DFT results

Crystal & Symmetry & Theory & Remark & Result \\
\hline
orthorhombic ordered In$_{0.25}$Ga$_{0.75}$N & Cmc2$_{1}$ & an optimally tuned hybrid (PBE-based, with a spin-orbit correction) & - & offset of the lowest direct gap above the band gap, calculated with the optimally tuned hybrid 0.00 eV \\
tetragonal Zn$_{2}$GeS$_{4}$ & I$\bar{4}$ & an optimally tuned hybrid (PBE-based, with a spin-orbit correction) & - & offset of the lowest direct gap above the band gap, calculated with the optimally tuned hybrid 0.00 eV \\
vysotskite (PdS) & P42/m & an optimally tuned hybrid (PBE-based, with a spin-orbit correction) & - & offset of the lowest direct gap above the band gap, calculated with the optimally tuned hybrid 0.13 eV \\
rhombohedral TlCu$_{3}$In$_{6}$SiTe$_{13}$ & R3 & an optimally tuned hybrid (PBE-based, with a spin-orbit correction) & - & offset of the lowest direct gap above the band gap, calculated with the optimally tuned hybrid 0.02 eV \\
Ca7Si16O39 & P-3 & an optimally tuned hybrid (PBE-based) & - & offset of the lowest direct gap above the band gap, calculated with the optimally tuned hybrid 0.00 eV; tuned SR EXX fraction 33.4 %; position variance ⟨r²⟩ − ⟨r⟩² of the tuning Wannier function 0.97 Å² \\
tetragonal BaNd$_{2}$PdO$_{5}$ (barium neodymium palladium oxide) & P4/mbm & an optimally tuned hybrid (PBE-based) & 4f levels left out & offset of the lowest direct gap above the band gap, calculated with the optimally tuned hybrid 0.07 eV; tuned SR EXX fraction 23.3 %; position variance ⟨r²⟩ − ⟨r⟩² of the tuning Wannier function 1.56 Å² \\
Zn7O6S & C2 & an optimally tuned hybrid (PBE-based, with a spin-orbit correction) & - & offset of the lowest direct gap above the band gap, calculated with the optimally tuned hybrid 0.00 eV \\
cubic CsCuTeS$_{3}$ & P2$_{1}$3 & an optimally tuned hybrid (PBE-based, with a spin-orbit correction) & - & offset of the lowest direct gap above the band gap, calculated with the optimally tuned hybrid 0.04 eV \\